When solid Au(C11H20N2)(Me) (C11H20N2 has SMILES CC(C)(C)n1[c-][n+](C(C)(C)C)cc1) (molecular crystal, space group P21/c, 8 formula units per primitive cell) is calculated with PBE0-D4//rev-vdW-DF2 (remark: the same calculation in rev-vdW-DF2 missed its lab check on differences between like compounds), the static sublimation energy without vibrational contributions is 107.4 kJ mol⁻¹, the estimated sublimation enthalpy ΔH_sub at 298 K (static ΔE_sub − 2RT) is 102.4 kJ mol⁻¹ and the D4 dispersion correction to the static sublimation energy is 106.7 kJ mol⁻¹.

When BF3(s) (molecular crystal, space group P-1, 8 formula units per primitive cell) is calculated with r2SCAN-D4//rev-vdW-DF2 (remark: the same calculation in rev-vdW-DF2 missed its lab check on differences between like compounds), the static sublimation energy without vibrational contributions is 33.5 kJ mol⁻¹, the molar enthalpy of sublimation at T = 298 K is 28.8 kJ mol⁻¹ and the D4 dispersion correction to the static sublimation energy is 9.8 kJ mol⁻¹.

When solid Ti(C11H21Si2)(C5H4SiMe3)Cl2 (C11H21Si2 has SMILES C[Si](C)(C)c1cc[c-]([Si](C)(C)C)c1, C5H4SiMe3 has SMILES C[Si](C)(C)c1cc[cH-]c1) (molecular crystal, space group P21/c, 4 formula units per primitive cell) is calculated with r2SCAN+rVV10//rev-vdW-DF2 (remark: the same calculation in rev-vdW-DF2 missed its lab check on differences between like compounds), the static sublimation energy without vibrational contributions is 153.5 kJ mol⁻¹ and the estimated sublimation enthalpy ΔH_sub at 298 K (static ΔE_sub − 2RT) is 148.6 kJ mol⁻¹.

When solid Zn(C10H23B2N2)2 (C10H23B2N2 has SMILES CB1[C-](C)B(C)N(C(C)C)N1C(C)C) (molecular crystal, space group P-1, 3 formula units per primitive cell, an ordered model of a disordered crystal) is calculated with PBE0-D4//rev-vdW-DF2 (remark: the same calculation in rev-vdW-DF2 missed its lab check on differences between like compounds), the static sublimation energy without vibrational contributions is 116.2 kJ mol⁻¹, the estimated sublimation enthalpy ΔH_sub at 298 K (static ΔE_sub − 2RT) is 111.2 kJ mol⁻¹ and the D4 dispersion correction to the static sublimation energy is 140.7 kJ mol⁻¹.